| formula | space group | theory | remark | R(589 nm) [%] | real refractive index (589 nm) | k at 589 nm | real refractive index (193 nm) | k at 193 nm |
|---|---|---|---|---|---|---|---|---|
| TiTeSe4O12 | P-1 | PBE0-1/3 | - | 10.95 | 1.989 | 0.000 | 2.172 | 1.266 |
| SrIrO3 | No. 186 | r2SCAN | - | 11.38 | 2.017 | 0.055 | 2.033 | 1.581 |
| HfTaV | No. 156 | r2SCAN | doubtful | 53.53 | 3.288 | 3.149 | 1.418 | 2.370 |
| CaCu2O3 | No. 59 | PBEsol | - | 24.40 | 1.241 | 1.242 | 1.488 | 1.093 |